{"formula": "the first transition state in the aqueous cleavage of the Sn-N bond of Sn(OH)3-NHSn(OH)3 (a cluster model of the oxidised surface of a nitride of Sn) by H2O2 (keeping its O-O bond)", "case": "3 further explicit waters, etchant at 1 mol/L, a path on which the metal first binds the new group; at this point: Sn-O forms, Sn-O breaks and H transfer", "xc": "ωB97M-V/SMD//B3LYP-D4", "Wiberg index of the scissile Sn–N bond to the leaving group": 0.54, "IAO charge on the central Sn atom [e]": 1.91, "q_IAO(leaving N) [e]": -0.95, "forming-bond Sn–O Wiberg index": 0.15}
{"formula": "first transition state in the aqueous cleavage of the Sn-N bond of Sn(OH)3-NHSn(OH)3 (a cluster model of the oxidised surface of a nitride of Sn) by HF with H3O⁺", "case": "3 further explicit waters, etchant at 1 mol/L, its parts already together, a path on which the metal first binds the new group; at this point: Sn-F forms", "xc": "ωB97M-V/SMD//B3LYP-D4", "Wiberg index of the scissile Sn–N bond to the leaving group": 0.59, "IAO charge on the central Sn atom [e]": 1.97, "q_IAO(leaving N) [e]": -0.94, "forming-bond Sn–F Wiberg index": 0.10}
{"formula": "second transition state in the aqueous cleavage of the Sn-N bond of Sn(OH)3-NHSn(OH)3 (a cluster model of the oxidised surface of a nitride of Sn) by H2O2 (keeping its O-O bond)", "case": "3 further explicit waters, etchant at 1 mol/L, a path on which the metal first binds the new group; at this point: Sn-N breaks", "xc": "ωB97M-V/SMD//B3LYP-D4", "Wiberg index of the scissile Sn–N bond to the leaving group": 0.05, "IAO charge on the central Sn atom [e]": 1.95, "q_IAO(leaving N) [e]": -0.99}